When Hf3Mn2Pt in P4/mmm is calculated with r2SCAN (remark: metallic, and in good metals electrons carry most of the heat), the bulk-to-shear modulus ratio is 2.20, the longitudinal sound velocity is 4.55 km/s, the transverse wave speed cT is 2.42 km/s, the average elastic wave velocity vm is 2.71 km/s, the θD is 317 K and the κ_min is 0.81 W/m-K.